FeSc6Te2 [P-62m, hexagonal]
functional: r2SCAN
plasma frequency: 1.96 eV
Fermi velocity vF (rms): 1.91 ×10⁵ m/s
ρ0λ product: 27.7 ×10⁻¹⁶ Ω m²
minimum plasma energy ħω_p: 1.47 eV
largest principal plasma frequency: 2.69 eV
figure of merit ρλ along the optimal transport axis: 16.4 ×10⁻¹⁶ Ω m²